Simulation summary

| Formula | System | Method | Nearest-neighbour Cl–Ir spacing (minimum) [Å] | Bader charge of the Cl solute [e] | Additional expansion perpendicular to the boundary plane vs. the clean boundary [Å] |
|---|---|---|---|---|---|
| Cl at the Σ5 (210)[001] symmetric tilt grain boundary of Ir (fcc) | substitutional at Ir site, 6.05 solute atoms/nm² | r²SCAN | 2.37 | -0.37 | 0.46 |